DFT results

Q: What does r2SCAN+rVV10 give for C19H14IN (P-1)?
A: The hole effective mass along the c axis is 2.3 m₀ and the valence-band hole effective mass at an angle of 14° to the reciprocal axis a* is 12 m₀.

Task: estimate the r2SCAN+U result for MnP2O6 (C2/c).
Answer: hole effective mass m_h* at 3° from [001] 27 m₀ and hole effective mass along the b axis 46 m₀

Q: What does r2SCAN+rVV10 give for C6H10INO2 (P-1)?
A: The hole mass 6° off the ab-plane normal is 3.1 m₀, the effective hole mass along a direction 5 degrees from the crystallographic b axis is 4.9 m₀ and the valence-band hole effective mass at an angle of 5° to the reciprocal axis a* is 16 m₀.

Q: What does r2SCAN+rVV10 give for (NH4)(N3) (Pmna)?
A: The hole effective mass along the b axis is 2.7 m₀, the a-axis hole effective mass is 6.1 m₀ and the hole effective mass along the c axis is 10 m₀.

Q: What does r²SCAN give for BaBi7Ti6O24 (P1)?
A: The effective hole mass along a direction 18 degrees from the crystallographic b axis is 2.1 m₀ and the hole effective mass at 18° from the a axis is 5.2 m₀.

Q: What does r²SCAN give for willemite-type Zn2GeO4?
A: The effective mass of holes in the a–b plane is 20 m₀ and the hole effective mass along the c axis is 2.3 m₀.

Q: What does r²SCAN give for VO2F (P1)?
A: The a-axis hole effective mass is 1.7 m₀.

Q: What does r2SCAN+rVV10 give for TlGaOS (Pca2_1)?
A: The hole effective mass along the c axis is 0.41 m₀, the a-axis hole effective mass is 1.1 m₀ and the hole effective mass along the b axis is 32 m₀.